Computed values

r²SCAN+rVV10 gives AlLiMg2Se3Te (P-3m1, No. 164) a bulk modulus of 39 GPa.